Computed values

PbTi2O6 (Pbcn), (311) surface
functional: DFT-r2SCAN
E$_{surf}$: 1.00 J/m²